Co4Fe5Ni (P2/m, #10) by EAM (force field) (remark: doubtful) => bulk modulus 175 GPa
monoclinic Y2O3 (C2/m), at 5 GPa by r2SCAN => median energy of the optical transitions 9.657 eV